{"compound": "reaction Rh(Me-amd)(CO)2* → Rh(Me-amd)(CO)* + CO* on Rh(111) precovered with 7.6 CO per nm²", "system": "1.57 nm² cell, Me-amd: N,N'-dimethylacetamidinate", "method": "optB88-vdW//rev-vdW-DF2", "remark": "the same calculation in rev-vdW-DF2 missed its lab check on clean surfaces' barriers; the top lies below the separated reactants or products", "forward activation barrier from the adsorbed reactant [eV]": -0.03, "transition-state destabilisation relative to the clean surface, both energies referenced to the gas (positive = less stable) [eV]": 0.67}
{"compound": "reaction Co(CH3CH(CH3)NCHCNCH(CH3)CH3)(iPr-dad)* → Co(iPr-dad)* + CH3CH(CH3)NCHCNCH(CH3)CH3* on Co/Si-terminated CoSi2(110)", "system": "iPr-dad: 1,4-diisopropyl-1,4-diazabutadiene", "method": "RPBE//rev-vdW-DF2", "forward activation barrier from the adsorbed reactant [eV]": 1.21}
{"compound": "CH2C(CH)N* dissociating to CH2CCH* + N* on Al/Cu-terminated θ-CuAl2(101)", "method": "r2SCAN+rVV10//rev-vdW-DF2", "remark": "the same calculation in rev-vdW-DF2 missed its lab check; the surface itself rearranges", "forward activation barrier from the adsorbed reactant [eV]": 1.03}
{"compound": "SiCl4* dissociation into SiCl3* and Cl* on Si-terminated Mo3Si(110) with 8.9 preadsorbed C atoms per nm²", "system": "cell cross-section 1.35 nm^2", "method": "RPBE//rev-vdW-DF2", "remark": "the surface itself rearranges; may include a further rebuilding of the surface; a lower path may have been missed; the reactant is unbound in this method, so this means little", "forward activation barrier from the adsorbed reactant [eV]": 0.85}